When Cs2KInI4 in P2/m is calculated with DFT (r2SCAN) (remark: doubtful), the directional harmonic mean hole mass ⟨1/mh*⟩⁻¹ is 1.318 m_e.
When monoclinic CdCa2Br6 in C2/m is calculated with r2SCAN+D3(BJ), the directional harmonic mean hole mass ⟨1/mh*⟩⁻¹ is 0.994 m_e and the Γ-point frequency of the computational cell's topmost phonon branch is 242.1 cm⁻¹.
When monoclinic Sn2Ge2Se2STe in Pm is calculated with rev-vdW-DF2, the directional harmonic mean hole mass ⟨1/mh*⟩⁻¹ is 0.315 m_e, the isotropic shear modulus μ (Hill approximation) is 15.97 GPa, the isotropic Young's modulus in the Voigt–Reuss–Hill (VRH) scheme is 39.73 GPa, the Γ-point frequency of the computational cell's topmost phonon branch is 256.6 cm⁻¹, the energy of mixing ΔE_mix (reference states: Sn2Ge2Se3Te and Sn2Ge2S3Te, both in space group Pm) is -2.468 meV/atom and the Poisson's ratio νH in the Hill approximation is 0.244.
When orthorhombic GaIn4P3As2 in Imm2 is calculated with WC (remark: doubtful: the gap is so narrow that the bands may be inverted), the directional harmonic mean hole mass ⟨1/mh*⟩⁻¹ is 0.057 m_e.
When orthorhombic Ga2Al2Sb3P in Cmm2 is calculated with hybrid DFT (HSE06), the directional harmonic mean hole mass ⟨1/mh*⟩⁻¹ is 0.168 m_e and the energy of mixing ΔE_mix (reference states: Ga4Sb3P and Al4Sb3P, both in space group P-43m) is 2.826 meV/atom.
When BeCd5S4Se2 in Cm is calculated with DFT (PBEsol), the directional harmonic mean hole mass ⟨1/mh*⟩⁻¹ is 0.337 m_e, the isotropic shear modulus μ (Hill approximation) is 18.99 GPa, the isotropic Young's modulus in the Voigt–Reuss–Hill (VRH) scheme is 51.53 GPa, the Poisson's ratio νH in the Hill approximation is 0.357 and the vL (polycrystal) is 4.136 km s⁻¹.
When cubic LiNaSe in F-43m is calculated with DFT (r2SCAN), the directional harmonic mean hole mass ⟨1/mh*⟩⁻¹ is 0.783 m_e.
We ran r2SCAN+D3(BJ) on SrLa2Se4 in Fd-3m and found that its directional harmonic mean hole mass ⟨1/mh*⟩⁻¹ is 1.070 m_e.
We ran PBEsol+SOC on La2ZnO4 in I4/mmm and found that its directional harmonic mean hole mass ⟨1/mh*⟩⁻¹ is 0.728 m_e.
We ran DFT (PBEsol) on trigonal HgCd5S5Se in P3m1 (remark: doubtful: the gap is so narrow that the bands may be inverted) and found that its directional harmonic mean hole mass ⟨1/mh*⟩⁻¹ is 0.164 m_e.
We ran DFT-LDA on CoZnI3Br in P1 (remark: doubtful: the gap is so narrow that the bands may be inverted) and found that its directional harmonic mean hole mass ⟨1/mh*⟩⁻¹ is 5.097 m_e.
When orthorhombic TaLaN2O in Ima2 is calculated with DFT (PBEsol), the directional harmonic mean hole mass ⟨1/mh*⟩⁻¹ is 1.516 m_e, the isotropic shear modulus μ (Hill approximation) is 67.57 GPa, the isotropic Young's modulus in the Voigt–Reuss–Hill (VRH) scheme is 183.0 GPa, the Poisson's ratio νH in the Hill approximation is 0.354 and the vL (polycrystal) is 5.678 km s⁻¹.
We ran WC on monoclinic RhBa4AsCl2 in P2/m and found that its directional harmonic mean hole mass ⟨1/mh*⟩⁻¹ is 0.940 m_e.
We ran BLYP on tetragonal CdPb4Te5 in I4/mmm (remark: doubtful: the gap is so narrow that the bands may be inverted) and found that its directional harmonic mean hole mass ⟨1/mh*⟩⁻¹ is 0.208 m_e.
When tetragonal AgLaBa2F8 in I4/mmm is calculated with DFT (PBEsol) (remark: doubtful), the directional harmonic mean hole mass ⟨1/mh*⟩⁻¹ is 7.724 m_e.
When ScAl3Si2O10 in Pnn2 is calculated with DFT (PBEsol), the directional harmonic mean hole mass ⟨1/mh*⟩⁻¹ is 3.232 m_e.